Task: estimate the r2SCAN+rVV10 result for Ta on the Zr site (Ta_Zr) in BaZrO₃ (R3̄c) (substituted fraction x = 1/6) (remark: doubtful).
Answer: net spin moment of the cell 0.251 μB and largest spin moment on one atom 0.065 μB

Q: What does HSE give for O on the P site (O_P) (site 3 of 3) in In₄P₂AsSb (Pmm2) (substituted fraction x = 1/8) (remark: doubtful)?
A: The net spin moment of the cell is 0.000 μB and the largest spin moment on one atom is 0.000 μB.

Task: estimate the GGA-PBEsol result for a neutral missing Al atom (v_Al) (site 2 of 2) in In₂AlN₃ (R3) (periodic cell with 24 atoms) (remark: doubtful: the moment doesn't fit the electron count, so bands are partly filled on this k-mesh).
Answer: net spin moment of the cell 2.857 μB and largest spin moment on one atom 0.547 μB

Q: What does LDA give for a neutral missing Ga atom (v_Ga) (site 2 of 3) in Ga₂AlP₃ (P4̄m2) (periodic cell with 48 atoms) (remark: doubtful)?
A: The net spin moment of the cell is 0.000 μB and the largest spin moment on one atom is 0.000 μB.

Q: What does r2SCAN+rVV10 give for W on the Si site (W_Si) in In₂Si₂O₇ (C2/m) (substituted fraction x = 1/6)?
A: The net spin moment of the cell is 1.926 μB.

Q: What does r2SCAN+rVV10 give for Rh substituting for Ru in NaLa2RuO6 (P21/c) (1 in 4) (remark: not the ground state; doubtful)?
A: The net spin moment of the cell is 7 μB and the largest spin moment on one atom is 1.749 μB.

Task: estimate the r²SCAN result for Sn on the Sb site (Sn_Sb) (site 2 of 2) in CsNaMg₂Sb₂ (P4mm) (substituted fraction x = 1/8) (remark: doubtful).
Answer: net spin moment of the cell 0.333 μB and largest spin moment on one atom 0.090 μB

Task: estimate the PBEsol+SOC result for In on the Sn site (In_Sn) in NiSnF₆ (R3̄) (substituted fraction x = 1/4).
Answer: net spin moment of the cell 8.975 μB, largest spin moment on one atom 1.828 μB and largest orbital moment on one atom, in size 0.211 μB

Task: estimate the r2SCAN+rVV10 result for a neutral missing O atom (v_O) (site 1 of 3) in melilite-type Sr₂MnGe₂O₇ (periodic cell with 48 atoms).
Answer: net spin moment of the cell 20 μB and largest spin moment on one atom 4.205 μB

Task: estimate the vdW-DF2 result for Mo substituting for Zn in LiNbO3-type ZnTiO3 (R3c) (1 in 8).
Answer: net spin moment of the cell 2 μB

Task: estimate the vdW-DF-C09 result for neutral O in an interstitial position (Oᵢ) in NaSrRhF₆ (P312) (periodic cell with 27 atoms).
Answer: net spin moment of the cell 1.998 μB and largest spin moment on one atom 0.812 μB

Task: estimate the HLE17 result for Tl on the Hg site (Tl_Hg) in Mg₂HgZnS₄ (P3m1) (substituted fraction x = 1/4) (remark: doubtful: the moment doesn't fit the electron count, so bands are partly filled on this k-mesh).
Answer: net spin moment of the cell 0.893 μB and largest spin moment on one atom 0.202 μB